First-principles data

At the DFT (PBE) level, CrTi6C4Al in P-6m2 (-0.5% biaxial strain in the (0001) plane) shows a net magnetization of 0.18 Bohr magnetons per atom.

According to DFT (PBE), Mn<sub>3</sub>NiN in P-4m2 has a net magnetization of 0.00 Bohr magnetons per atom.

According to WC, C14 NbFe<sub>2</sub> has a net magnetization of 0.67 Bohr magnetons per atom.

According to DFT (PBE), Fe<sub>3</sub>Co<sub>2</sub>Cu<sub>7</sub> in P-4m2 has a net magnetization of 0.96 Bohr magnetons per atom.

According to DFT (PBEsol), CoAuIn<sub>5</sub>Sn in P4mm (at 1.5 GPa) has a net magnetization of 0.07 Bohr magnetons per atom.

According to DFT-LDA, Co<sub>2</sub>Cu<sub>3</sub> in R-3m (-1.5% (0001) biaxial strain) has a net magnetization of 0.54 Bohr magnetons per atom.

According to DFT (PBEsol), Fe5Rh4Co in P4/m has a net magnetization of 2.13 Bohr magnetons per atom.

According to rev-vdW-DF2, BaFeCO<sub>2</sub> in P4/mmm has a net magnetization of 0.33 Bohr magnetons per atom.

According to DFT (PBE), FePt<sub>2</sub>Ni<sub>9</sub> in P4/mmm has a net magnetization of 0.79 Bohr magnetons per atom.

At the r2SCAN meta-GGA level, TiV<sub>3</sub>O<sub>8</sub> in Pmm2 shows a net magnetization of 0.25 Bohr magnetons per atom.

At the AM05 level, MnSn<sub>3</sub>Te<sub>4</sub> in Pm-3m shows a net magnetization of 0.00 Bohr magnetons per atom.

According to DFT-LDA, LuFeBC in P4mm has a net magnetization of 0.34 Bohr magnetons per atom.

At the PBE+U level, Rb<sub>3</sub>FeSn<sub>2</sub>O<sub>7</sub> in C2/c shows a net magnetization of 0.39 Bohr magnetons per atom.

According to DFT (PBE), Ca<sub>2</sub>Fe<sub>2</sub>ZnSn<sub>6</sub> in Cmcm has a net magnetization of 0.00 Bohr magnetons per atom.

According to DFT (PBE), LiAg<sub>3</sub>Ir<sub>2</sub>O<sub>6</sub> in C2/m (uniaxial strain ∥ [010]: -2%) has a net magnetization of 0.17 Bohr magnetons per atom.

According to HSE06 hybrid DFT, CrI<sub>3</sub> in R-3 has a net magnetization of 0.75 Bohr magnetons per atom. Experimentally, it has a saturation moment per atom of 0.775 μB (BiI3 type).

According to PBE+U, Mn2Sb2Ga2O9 in Pbam has a net magnetization of 0.00 Bohr magnetons per atom.

According to PW91, Co7Si4 in P-6m2 has a net magnetization of 0.21 Bohr magnetons per atom.

According to LDA (VWN), Y<sub>2</sub>MnCoPb<sub>2</sub> in P-4m2 has a net magnetization of 0.65 Bohr magnetons per atom.

At the DFT (PBE) level, WRhCo2 in P4/mmm shows a net magnetization of 0.17 Bohr magnetons per atom.

According to DFT (PBEsol), Mn<sub>2</sub>Co<sub>3</sub>Ni<sub>3</sub> in Pmm2 (+4.5% shear deformation between [100] and [001]) has a net magnetization of 0.86 Bohr magnetons per atom.

According to revPBE, CdSnCu<sub>2</sub>O<sub>4</sub> in C2 (remark: doubtful: the run may have ended in a false, metastable or unconverged electronic or spin state) has a net magnetization of 0.00 Bohr magnetons per atom.

At the rSCAN level, a sheet of VSe2 (+2% biaxial strain in its plane) shows a net magnetization of 0.33 Bohr magnetons per atom.

According to r2SCAN meta-GGA, Fe<sub>2</sub>CoNi<sub>5</sub> in Pmmm has a net magnetization of 1.43 Bohr magnetons per atom.